First-principles data

[r²SCAN+rVV10] CsRbVSe3 (C2/m, #12): separation of the two highest valence bands in the VBM spin channel = 0.00 eV
[r2SCAN] Er4Os7Ge6 (Im-3m, #229): Bader volume averaged over Er sites = 13.6 Å3, Bader volume averaged over Os sites = 19.3 Å3, Bader volume averaged over Ge sites = 15.9 Å3
[r2SCAN] CrRhAs2 (Pmn21, #31): Bader volume averaged over Cr sites = 10.6 Å3, Bader volume averaged over Rh sites = 16.1 Å3, Bader volume averaged over As sites = 18.2 Å3
[r²SCAN+U] Cr3Ti(PO4)6 (P1, #1): E_VBM − E_VBM(opposite spin) = 0.33 eV, energy separation between the spin-up and spin-down conduction band minima = 1.82 eV